{"compound": "Ga4IrRh", "space_group": "I4_1/amd, #141", "method": "r2SCAN meta-GGA", "DOS(EF) [per eV per atom]": 0.46}
{"compound": "CoBaO3", "space_group": "C2, #5", "method": "r²SCAN+U", "ΔE_hull [meV per atom]": 46, "volumetric mass density [g/cm³]": 6.36, "measured": "CoBaO3 (BaNiO3 type, P63/mmc): density 6.1 g/cm³"}
{"compound": "PtFeO4", "space_group": "I4_1md, #109", "method": "r²SCAN+U", "Re εr at 633 nm wavelength": 6.3, "imaginary part of the dielectric function at 633 nm": 2.6}
{"compound": "PaRb2I2Cl4", "space_group": "I4/mmm, #139", "method": "r²SCAN+rVV10", "electron effective mass along the c axis [mₑ]": 41}